Compound	Symmetry	System	Theory	Remark	Mean outward shift of the defect site's first shell of neighbours [Å]	Largest shift of a host atom [Å]
ZrTi₃Sb₂P₂	P3m1	neutral Sb-on-P antisite defect (Sb(P)) (next to 6 Ti), calculated in a cell of 32 atoms	r2SCAN meta-GGA	-	0.198	0.204
Pt₅SnSb	P4/mmm	neutral Pt vacancy (V(Pt)) (10-fold site), calculated in a cell of 28 atoms	r2SCAN meta-GGA	-	-0.039	0.101
Ge2VF8	C2/m	neutral F vacancy (next to 1 Ge), 33-atom cell	r²SCAN+D3(BJ)	-	0.392	1.244
Sc₈CN₃S₃	R3̄m	neutral C-on-N antisite defect (C(N)), calculated in a cell of 60 atoms	r2SCAN meta-GGA	-	0.008	0.026
BaPd8P2	C2/m	neutral P vacancy, 33-atom cell	r2SCAN meta-GGA	-	-0.016	0.242
Zn5SSe3Te	P1	neutral Se vacancy (site 3 of 3), 30-atom cell	r2SCAN meta-GGA	-	-0.065	0.754
MgSn₅	P6̄2m	neutral Sn-on-Mg antisite defect (Sn(Mg)), calculated in a cell of 36 atoms	r2SCAN meta-GGA	-	0.052	0.058
Ba₂Pd₄AuSn₃	P4̄m2	neutral Au vacancy (V(Au)), calculated in a cell of 40 atoms	r2SCAN meta-GGA	-	-0.004	0.038
Ta₃TiC₃Si	Cm	neutral C vacancy (V(C)) (next to 3 Ta and 2 Ti), calculated in a cell of 24 atoms	DFT (PBEsol)	-	0.024	0.121
Sr₂Pt₃AuSi₄	P4̄m2	neutral Si vacancy (V(Si)) (site 2 of 3), calculated in a cell of 40 atoms	r2SCAN meta-GGA	-	0.111	0.120
Sn₂Pt₃SSe₉	P3m1	neutral Se-on-Pt antisite defect (Se(Pt)) (site 1 of 3), calculated in a cell of 45 atoms	r²SCAN+D3(BJ)	-	0.136	0.225
NbTi₂Si₂C₅	P3m1	neutral C-on-Si antisite defect (C(Si)) (site 1 of 2), calculated in a cell of 30 atoms	r2SCAN meta-GGA	-	-0.244	0.362
LaAu2AgAl2	P-3m1	neutral Au-on-Al antisite, 24-atom cell	r2SCAN meta-GGA	-	0.055	0.164
MnIrCoAl	F4̄3m	neutral Al vacancy (V(Al)), calculated in a cell of 32 atoms	DFT (PBEsol)	-	-0.080	0.086
MnFe₄Pt₃Ni₄	Pmmm	neutral Ni vacancy (V(Ni)) (next to 6 Fe, 2 Ni and 4 Pt), calculated in a cell of 48 atoms	r2SCAN meta-GGA	-	-0.012	0.110
NbMoSSe3	Pmm2	neutral Mo-on-Nb antisite (next to 6 Se), 24-atom cell	r²SCAN+D3(BJ)	-	-0.038	0.049
Zr₂InAl	P4/mmm	neutral Al vacancy (V(Al)), calculated in a cell of 32 atoms	r2SCAN meta-GGA	-	-0.013	0.060
UPb₂TeO₈	P2₁/c	neutral O vacancy (V(O)) (site 2 of 4), calculated in a cell of 24 atoms	HSE06 hybrid DFT	-	-0.004	0.244
PtNi₃Si₅	P3m1	neutral Ni vacancy (V(Ni)) (next to 4 Si), calculated in a cell of 36 atoms	r2SCAN meta-GGA	-	-0.140	0.426
Mg3HfNi8	Cm	neutral Ni vacancy (site 1 of 4), 36-atom cell	r2SCAN meta-GGA	-	-0.067	0.086
Sn2Ge6Se7Te	Pm	neutral Ge vacancy (site 5 of 6), 32-atom cell	r²SCAN+rVV10	doubtful: the cells may differ in a second way, such as a distortion that only some of them made, so their differences needn't come from the stated change	0.458	1.281
Sn₃Ge₄	Cm	neutral Sn vacancy (V(Sn)) (site 1 of 6), calculated in a cell of 42 atoms	r2SCAN meta-GGA	doubtful: a label or description may not fit the structure that was computed	-0.683	2.331
Ba3Pt4Zn7	P-1	neutral Zn-on-Pt antisite (7-fold site), 28-atom cell	r2SCAN meta-GGA	-	0.010	0.053
In₃AlP₂Sb₂	Cmm2	neutral Sb-on-Al antisite defect (Sb(Al)), calculated in a cell of 32 atoms	HSE06 hybrid DFT	-	0.232	0.433
SnGeBi₂Te₅	R3m	neutral Ge vacancy (V(Ge)), calculated in a cell of 36 atoms	r²SCAN+rVV10	-	-0.039	0.281
SnGe11	C222	neutral Ge vacancy (site 2 of 5), 24-atom cell	r2SCAN meta-GGA	-	-0.151	0.292
YNb₂Al₄	I4/mmm	neutral Al-on-Nb antisite defect (Al(Nb)), calculated in a cell of 28 atoms	r2SCAN meta-GGA	-	0.022	0.044
Al₄PAs₃	I4̄2m	neutral Al-on-P antisite defect (Al(P)), calculated in a cell of 64 atoms	r2SCAN meta-GGA	-	0.166	0.174
HSbS₂	P1̄	neutral H vacancy (V(H)), calculated in a cell of 32 atoms	r²SCAN+D3(BJ)	-	-0.182	0.249
ScZr₂Au₆	C2/m	neutral Sc-on-Au antisite defect (Sc(Au)) (next to 5 Au, 3 Sc and 2 Zr), calculated in a cell of 27 atoms	r2SCAN meta-GGA	-	0.047	0.318
RuIrNi₂Al₄	R3̄m	neutral Al-on-Ir antisite defect (Al(Ir)), calculated in a cell of 32 atoms	r2SCAN meta-GGA	-	0.052	0.058
AlB₃N₄	P4̄3m	neutral N vacancy (V(N)), calculated in a cell of 64 atoms	r2SCAN meta-GGA	-	0.021	0.437